{"compound": "tetragonal Al5 Ni1 O1 Rh3", "space_group": "#115", "method": "DFT (PBEsol)", "remark": "the magnetic order is undecided", "net magnetization [μ_B/atom]": 0.01}
{"compound": "trigonal S1 Se5 Te2 Zn8", "space_group": "#156", "method": "r2SCAN meta-GGA", "calculated band gap [eV]": 0.84}
{"compound": "rhombohedral Ru1 Si1 Sr2", "space_group": "#160", "method": "r2SCAN+rVV10", "E_form [eV per atom]": -0.34}
{"compound": "triclinic B6 Co1 Ga5 O18", "space_group": "#2", "method": "r2SCAN meta-GGA", "bulk modulus B [GPa]": 218}
{"compound": "tetragonal Au1 Fe5 Pt4", "space_group": "#83", "system": "(211) facet, slab: large", "method": "RPBE", "DFT-RPBE adsorption energy E_ads of O [eV]": 0.13}
{"compound": "AgMn14S14At", "space_group": "C2", "method": "HSE06 hybrid DFT", "net magnetization [μ_B/atom]": 0.00}
{"compound": "monoclinic Al3 H1 Na4 O14 Si3", "space_group": "#9", "system": "(010) facet", "method": "r2SCAN meta-GGA", "remark": "perhaps lowered by a distortion", "surface energy [J m-2]": 1.49}
{"compound": "tetragonal Mg1 O2 Zn1", "space_group": "#129", "system": "(001) facet", "method": "r2SCAN meta-GGA", "surface energy [J m-2]": 0.85}
{"compound": "NiZnAs", "space_group": "Pnma", "method": "r2SCAN meta-GGA", "E_form [eV per atom]": -0.18}
{"compound": "orthorhombic B4 Nb3", "space_group": "#71", "system": "H interstitial", "method": "r2SCAN meta-GGA", "remark": "in a cell of 28 atoms", "single-atom hydrogen binding energy in the host [eV]": -0.79, "effective volume of one added hydrogen atom [Å³]": 2.2}
{"compound": "tetragonal Bi3 Mo15 Sn2", "space_group": "#123", "method": "r2SCAN+rVV10", "atomic volume [Å³/atom]": 19.1}
{"compound": "Ca3C16Br2", "space_group": "R-3m", "method": "r2SCAN+rVV10", "proportion of the equilibrium particle surface occupied by the dominant facet type [%]": 72, "equilibrium crystal shape (ECS) elongation": 1}
{"compound": "Ag12Cd6Sn4TaMoTe12Se12", "space_group": "C2", "method": "r2SCAN+rVV10", "volumetric mass density [g/cm3]": 6.01, "energy above the convex hull of competing phases [meV per atom]": 131, "cohesion energy [eV per atom]": 3.11}
{"compound": "monoclinic Mo3 O6 Rb1", "space_group": "#11", "method": "r2SCAN meta-GGA", "net magnetization [μ_B/atom]": 0.00}
{"compound": "monoclinic Al3 N6 Pm8", "space_group": "#11", "method": "r2SCAN meta-GGA", "shear elastic modulus [GPa]": 73, "modulus of elasticity in tension [GPa]": 180}
{"compound": "tetragonal In4 Pd1 Rh3", "space_group": "#139", "method": "r2SCAN+rVV10", "bulk modulus B [GPa]": 170}
{"compound": "monoclinic B5 Ge1 Si1", "space_group": "#5", "system": "(021) facet", "method": "r2SCAN meta-GGA", "remark": "may be polar", "surface energy [J m-2]": 2.46}
{"compound": "rhombohedral Bi3 O6 Y1", "space_group": "#146", "method": "r2SCAN meta-GGA", "E_form [eV per atom]": -1.91}
{"compound": "cubic Ba2 In1 O6 V1", "space_group": "#225", "method": "HSE06 hybrid DFT", "calculated direct gap Eg^dir [eV]": 3.16}
{"compound": "CsTi2W8Si20N40", "space_group": "Pm", "method": "r2SCAN meta-GGA", "volumetric mass density [g/cm3]": 4.93, "energy above the convex hull of competing phases [meV per atom]": 25, "cohesion energy [eV per atom]": 6.19, "density of states at the Fermi energy [per eV per atom]": 0.07}
{"compound": "rhombohedral Sb2 Tb1 Y1", "space_group": "#166", "method": "r2SCAN+rVV10", "volumetric mass density [g/cm3]": 6.88, "energy above the convex hull of competing phases [meV per atom]": 0, "density of states at the Fermi energy [per eV per atom]": 0.11}
{"compound": "La2MgZrO6", "space_group": "P21/c", "system": "(010) surface", "method": "r2SCAN meta-GGA", "surface energy [J m-2]": 1.26}
{"compound": "orthorhombic Ir2 La2 O7", "space_group": "#74", "method": "r2SCAN meta-GGA", "E_form [eV per atom]": -2.19}
{"compound": "orthorhombic Mo1 Ni1 Pd1", "space_group": "#59", "system": "(011) facet, ISPIN = 1", "method": "r2SCAN meta-GGA", "vacuum work function [eV]": 4.81}